{"formula": "Pb2VTcO6", "sg": "P4/mbm", "xc": "r²SCAN+U", "computed band gap [eV]": 0.62}
{"formula": "Li₂MgF₄", "sg": "C2/m", "xc": "r²SCAN+U", "computed band gap [eV]": 8.54}
{"formula": "K₃Nb₃O₆(BO₃)₂", "sg": "P31m", "xc": "DFT-HSE06", "computed band gap [eV]": 4.18}
{"formula": "PI₃", "sg": "P6₃", "xc": "DFT-HSE06", "computed band gap [eV]": 2.62}
{"formula": "B1 ScN", "case": "start: HSE06", "experiment": "band gap 0.9 eV", "xc": "GW (G0W0 from HSE06)", "computed band gap [eV]": 1.37}
{"formula": "LuWO4Cl", "sg": "P-1", "xc": "DFT-HSE06", "computed band gap [eV]": 4.79}
{"formula": "guanajuatite (Bi₂Se₃)", "experiment": "Bi2Se3 (tetradymite, R-3m): band gap 0.27 eV (298 K)", "xc": "DFT-HSE06", "computed band gap [eV]": 1.53}
{"formula": "Pb₂HfTiO₆", "sg": "P4mm", "xc": "r²SCANh", "computed band gap [eV]": 3.55}
{"formula": "MgCoB", "sg": "P4/nmm", "xc": "r²SCAN+rVV10", "computed band gap [eV]": 0.00}
{"formula": "CsHoZnSe₃", "sg": "Cmcm", "xc": "DFT-HSE06", "remark": "4f levels left out", "computed band gap [eV]": 3.03}
{"formula": "B2O3", "sg": "R-3c", "experiment": "B2O3 (amorphous): optical gap 7.2 eV (UV absorption edge)", "xc": "r²SCAN+rVV10", "computed band gap [eV]": 5.43}
{"formula": "LiNdSe₂", "sg": "I4₁/amd", "xc": "DFT-HSE06", "remark": "4f levels left out", "computed band gap [eV]": 2.22}
{"formula": "YPaO₄", "sg": "C2/m", "xc": "DD-r²SCANH with spin-orbit coupling", "computed band gap [eV]": 5.25}
{"formula": "Rb2NiCl6", "sg": "P-3m1", "xc": "DD-r²SCANH with spin-orbit coupling", "computed band gap [eV]": 2.45}
{"formula": "Fe₂TeO₆", "sg": "P2₁", "xc": "r²SCAN+U+rVV10", "computed band gap [eV]": 1.91}
{"formula": "Ra(N₃)₂", "sg": "C2/c", "xc": "DFT-HSE06", "computed band gap [eV]": 4.52}
{"formula": "matlockite-type BaIF", "sg": "P4/nmm", "xc": "G0W0 with spin-orbit coupling", "computed band gap [eV]": 6.02}
{"formula": "CsKSbCl₆", "sg": "P-1", "xc": "HSEsol", "computed band gap [eV]": 0.91}
{"formula": "La₂Al₃I₁₅", "sg": "R32", "xc": "DFT-HSE06", "computed band gap [eV]": 3.71}
{"formula": "Ca₅S₄Br₂", "sg": "P-3m1", "xc": "DFT-HSE06", "computed band gap [eV]": 3.70}
{"formula": "Rb₂FeTiO₄", "sg": "C2", "xc": "r²SCAN+U", "computed band gap [eV]": 1.36}
{"formula": "NdRhPdP₂", "sg": "P4/nmm", "xc": "DFT-r2SCAN", "remark": "4f levels left out", "computed band gap [eV]": 0.00}
{"formula": "Ca₂Rh₂As", "sg": "Fdd2", "xc": "DFT-r2SCAN", "computed band gap [eV]": 0.00}
{"formula": "CsRbS", "sg": "F-43m", "xc": "DFT-PBE", "computed band gap [eV]": 1.92}